Calculated properties

Task: estimate the PBEsol result for Al1 Au2 In1 Ti2 in #115 (remark: doubtful).
Answer: average electron effective mass 0.57 mₑ

Task: estimate the revTPSS result for In1 O4 Sc1 Zn1 in #160 ((0001) biaxial strain, ε∥ = +2%, ε⊥ = 0).
Answer: average electron effective mass 0.24 mₑ

Q: What does PBEsol+D3(BJ) give for Br1 C1 N1 in #59 (at 1.5 GPa)?
A: The average electron effective mass is 0.75 mₑ.

Q: What does vdW-DF-cx give for Al2 O6 Zn3 in #160?
A: The average electron effective mass is 0.30 mₑ.

Task: estimate the LDA result for C7H5ClO2 in #4.
Answer: average electron effective mass 3.99 mₑ

Q: What does r2SCAN give for Mg3 Mo1 N4 in #31 (ε_biax = +1.5% in the (010) plane)?
A: The average electron effective mass is 2.39 mₑ.

Task: estimate the optPBE-vdW result for indium monoselenide in #12 (ε_biax = -1.5% in the (100) plane).
Answer: average electron effective mass 0.21 mₑ
As measured, unstrained InSe (phase not stated) has an electron mass of 0.143 m_e.

Q: What does r2SCAN give for Hf2Zr2S7Se in P3m1 (-1% uniaxial strain along [0001])?
A: The average electron effective mass is 0.68 mₑ.

Task: estimate the r2SCAN result for manganese(II) fluoride in #125.
Answer: average electron effective mass 0.50 mₑ

Task: estimate the rVV10 result for Lu2 O5 Se1 in #39 (using the Bi2SeO5 cell parameters).
Answer: average electron effective mass 0.94 mₑ

Task: estimate the PBEsol+SOC result for InAl5P2As4 in P3m1 (-1.5% biaxial strain in the (0001) plane).
Answer: average electron effective mass 0.33 mₑ

Task: estimate the PBEsol result for ordered CdS0.75Se0.25 in #6 (under +3% shear between [100] and [001]).
Answer: average electron effective mass 0.10 mₑ